Task: estimate the PET-OMat-S (machine-learned potential) result for Co_{Cu} in CuAl6 intermetallic (No. 139) (1 in 5).
Answer: substitutional energy -0.7 eV

Task: estimate the r²SCAN result for Hg_{Cd} in double perovskite Ba2CdWO6 (1 in 4).
Answer: substitutional energy 2.6 eV